Compound; Space group; Method; Result
LiUS2; R-3m; DFT (r2SCAN); size of the spin moment per uranium atom with spin-orbit interaction included 2.30 Bohr magnetons
Sr3ReH7; P63/mmc; DFT (r2SCAN); "Re 5d orbital occupancy per atom 6.9; occupied Re 5d band centre relative to the VBM -1.19 eV; H 1s orbital occupancy per atom 1.4; occupied H 1s band centre relative to the VBM -4.02 eV"
Mg4SnSb; P4/mmm; DFT (r2SCAN); "single-crystal elastic constant C11 50.8 GPa; single-crystal elastic constant C12 40.0 GPa; single-crystal elastic constant C13 33.9 GPa; single-crystal elastic constant C33 53.9 GPa; single-crystal elastic constant C44 2.2 GPa; single-crystal elastic constant C66 10.8 GPa"
KSn2VCl8; P-1; r2SCAN+U+rVV10; "occupied V 3d band centre relative to the VBM -2.05 eV; Cl 3p orbital occupancy per atom 5.5; occupied Cl 3p band centre relative to the VBM -2.62 eV"
V14WFe; Cmmm; DFT (r2SCAN); computed band-gap energy 0.00 eV
ScPt2Zn; Pmmn; DFT (r2SCAN); "absorption cross section per particle volume (C_abs/V) for a small sphere immersed in water, 400 to 700 nm 18 μm²/μm³; absorption cross section per particle volume (C_abs/V) for a small sphere immersed in water, 700 to 1350 nm 4.4 μm²/μm³"
K2SrV4O12; P4/nbm; DFT (r2SCAN); "single-crystal elastic constant C11 79.0 GPa; single-crystal elastic constant C12 30.1 GPa; single-crystal elastic constant C13 27.7 GPa; single-crystal elastic constant C33 64.3 GPa; single-crystal elastic constant C44 25.9 GPa; single-crystal elastic constant C66 24.9 GPa"
SrHfP2; R3m; DFT (r2SCAN); "distance between the nearest hafnium and phosphorus atoms 2.66 Å; distance between the nearest strontium and phosphorus atoms 3.01 Å"
Ba3Pt4Ge4; Immm; DFT (r2SCAN); "ωp 3.20 eV; Fermi-surface rms average of vF 4.26 ×10⁵ m/s; ρ0λ product 23.1 ×10⁻¹⁶ Ω m²; ħω_p,min 2.20 eV; Drude plasma energy (maximum over directions) 3.76 eV; best-axis ρλ 16.9 ×10⁻¹⁶ Ω m²"
Ta3WB4; Pm; DFT (r2SCAN); "mean Bader charge on tantalum atoms 1.24 e; mean Bader charge on tungsten atoms 0.59 e; mean Bader charge on boron atoms -1.08 e"
Sc4Ni2PdCu; R-3m; DFT (r2SCAN); "single-crystal elastic constant C11 171 GPa; single-crystal elastic constant C12 82.4 GPa; single-crystal elastic constant C13 80.9 GPa; single-crystal elastic constant C33 174 GPa; single-crystal elastic constant C44 45.4 GPa; single-crystal elastic constant C14 -0.6 GPa"
Hf4GaBi; I422; DFT (r2SCAN); DOS at EF 0.33 per eV per atom